First-principles data

Formula; Space group; Theory; Intensity reflection coefficient at 450 nm [%]; Intensity reflection coefficient at 550 nm [%]; Intensity reflection coefficient at 633 nm [%]; Intensity reflection coefficient at 650 nm [%]
Lu7Pd2Te2; Imm2; r2SCAN meta-GGA; 35; 46; 50; 51
Ca3Ni6Cu2Al; R-3m, no. 166; r2SCAN meta-GGA; 52; 60; 63; 63
LaRh4Ir2; I4/mmm, no. 139; r2SCAN meta-GGA; 65; 63; 64; 65
YScIn2Te4; P2/m; r2SCAN+rVV10; 47; 42; 39; 39
MnCuAu; I4mm; r2SCAN meta-GGA; 43; 46; 45; 45
Mg6GaSi; Amm2, no. 38; r2SCAN meta-GGA; 77; 72; 68; 69
ThPtGa; P-62m, no. 189; r2SCAN meta-GGA; 51; 55; 58; 59
CrNi9Si2; P4/mmm, no. 123; r2SCAN meta-GGA; 62; 64; 68; 68